1. cubic Al₃In (Pm3̄m): DFT (r2SCAN) DOS near EF (about ±0.4 eV) 0.420 states/eV per atom
2. tetragonal CoNiSi₄ (P4/mmm): DFT (PBE) DOS near EF (about ±0.4 eV) 0.226 states/eV per atom, mixing enthalpy with respect to Fm3̄m CoSi₂ and Fm3̄m NiSi₂ -36.91 meV atom⁻¹
3. CsCl-type RhAl: DFT (PBE) (remark: doubtful) DOS near EF (about ±0.4 eV) 0.287 states/eV per atom
4. cubic RuIr₃ (Pm3̄m): DFT (LDA) DOS near EF (about ±0.4 eV) 0.923 states/eV per atom
5. diamond-cubic Ge: PBE+D3 DOS near EF (about ±0.4 eV) 0.042 states/eV per atom, Hill-averaged shear modulus GH 44.66 GPa, aggregate Young's modulus Y (VRH) 106.5 GPa, elastic stiffness c11 102.7 GPa, elastic stiffness c12 35.34 GPa, elastic stiffness c44 53.96 GPa; vs lab value: shear modulus 52 GPa (300 K), Young's modulus 131.6 GPa (isotropic aggregate from single-crystal elastic constants), C11 128.35 GPa (single crystal, 298 K), C12 48.23 GPa (single crystal, 298 K), C44 68.3 GPa (diamond, 298 K, ultrasound)
6. cubic CuRh₃ (Pm3̄m): DFT (PBEsol) (remark: doubtful) DOS near EF (about ±0.4 eV) 1.479 states/eV per atom
7. ScAl2Rh (P4/mmm): DFT (PBEsol) DOS near EF (about ±0.4 eV) 0.586 states/eV per atom, Γ-point frequency of the computational cell's topmost phonon branch 405.8 cm⁻¹
8. W (Im-3m): rev-vdW-DF2 DOS near EF (about ±0.4 eV) 0.502 states/eV per atom
9. cubic Zn₄Te₃O (P4̄3m): revTPSS (remark: doubtful) DOS near EF (about ±0.4 eV) 0.139 states/eV per atom
10. cubic Pd (Fm3̄m): DFT (PBEsol) (remark: doubtful: the average over energy may be far from the value at the Fermi level itself, and can even change the other way) DOS near EF (about ±0.4 eV) 1.633 states/eV per atom
11. tetragonal TaW (P4/mmm), 3/3 superlattice: WC DOS near EF (about ±0.4 eV) 0.657 states/eV per atom
12. Y3Cu2Au (P-3m1): DFT (PBE) DOS near EF (about ±0.4 eV) 0.707 states/eV per atom, mixing enthalpy with respect to Pm3̄m YCu and Pm3̄m YAu 0.509 meV atom⁻¹